Computed values

Task: estimate the hybrid DFT (HSE06) result for vanadium replacing boron in cubic AsB (F4̄3m, No. 216).
Answer: distance from the V atom to its nearest neighbour, B (charge +1) 2.15 Å, displacement of the V atom from the lattice site (charge +1) 1.95 Å, distance from the V atom to its nearest neighbour, B (charge 0) 2.16 Å, displacement of the V atom from the lattice site (charge 0) 1.93 Å, distance from the V atom to its nearest neighbour, B (charge -1) 2.25 Å and displacement of the V atom from the lattice site (charge -1) 1.84 Å